Calculated properties

Q: What does PBEsol on r2SCAN geometries give for Ir solute in Cu (Fm-3m) (remark: the same calculation in r2SCAN missed its lab check on differences between solutes)?
A: The Q_vac (equilibrium, from the most stable site) is 2.77 eV.